Simulation summary

amorphous In-Ga-Zn oxide (In:Ga:Zn = 4:2:3), O atom (bonded to 1 In, 1 Ga and 2 Zn; 3.05 Å from the defect) at interstitial H (charge -1; as a hydroxyl; nearest metals Zn at 2.4 Å, Zn at 2.6 Å, Ga at 2.7 Å, In at 2.8 Å and In at 2.8 Å)
functional: r²SCAN
remark: not checked against measurements; a learned potential made the glass; metals trap two of the electrons, and in HSE06 such forms are almost never as stable as charge +1; without the cell's charged background, about 0.2 eV higher per unit of positive charge; with the core hole its sign may differ
initial-state O 1s core-level binding energy shift relative to the O average in the defect-free film: -0.08 eV
O 1s binding energy shift in the initial-state approximation, relative to the same atom without the defect: -0.06 eV